According to PBEsol ΔSCF on r²SCAN+rVV10 geometries, a surface Mo atom (bonded to 10 Mo, and to Cl and Si of the adsorbate; 0.1 Å above the adsorbate-free surface's top heavy atom) beside the adsorbed product of the step SiH2Cl* → SiH2* + Cl* (earlier: SiH2Cl2 dissociates at its bond to Cl) on clean Mo(110) (surface concentration Γ = 0.89 nm⁻²) (remark: its lab check passed, but had no case like this; the product may have lower forms) has a core-level Mo 3d5/2 binding energy (from the Fermi level, calibrated to one measured line) of 227.86 eV and a core-level Mo 3d5/2 binding-energy shift (relative to the substrate's own line) of -0.04 eV.